DFT results

Calculations on the band of the O-C stretch of CH3 bonded to O (mixed with the Hf-O stretch of O bonded to C and Hf; the highest in wavenumber of 3 such; one mode per cell) at the reacting site before the step O-Hf(OMe)3* + H2S → O-Hf(OMe)2(SH)* + MeOH (earlier: Hf(OMe)4 monomer binds at O-H and loses OMe as MeOH) on Q³ α-cristobalite SiO2(101) surface (4.9 SiOH nm⁻²) (cell area 1.6 nm²) with rev-vdW-DF2 (remark: such values missed their lab check in r2SCAN+rVV10) yield a band position (harmonic approximation) of 1174 cm⁻¹.